Compound  Symmetry  System  Functional  Theoretical bandgap energy [eV]
Cd3Se4TeZn2  Cm  P = 4 GPa  AK13  2.12